{"compound": "CrSe2", "space_group": "Fd-3m", "method": "DFT-PBE", "DOS within ~0.4 eV of EF [states/eV per atom]": 0.586, "spin polarization ratio near the Fermi energy [%]": 64.34, "maximum atom-resolved spin moment [μB]": 2.893}
{"compound": "Mo6AgS8", "space_group": "R-3", "system": "-0.75% uniaxial strain along [1-100]", "method": "PET-MAD-S 1.6 (machine-learned potential)", "V/N [Å³ per atom]": 18.6}
{"compound": "ordered In0.5Ga0.5Se", "space_group": "P-6m2, No. 187", "method": "PBE+D3(BJ)", "V/N [Å³ per atom]": 26.8}
{"compound": "ordered Hf1.5Zr0.5N", "space_group": "Amm2, No. 38", "system": "at 10 GPa", "method": "DFT-r2SCAN", "unit-cell edge length a [Å]": 3.211, "b lattice parameter [Å]": 7.396, "length of lattice vector c [Å]": 7.476, "density [g/cm^3]": 12.25, "mean NN distance [Å]": 2.192, "minimum first-shell coordination distance d_min of Zr [Å]": 2.224}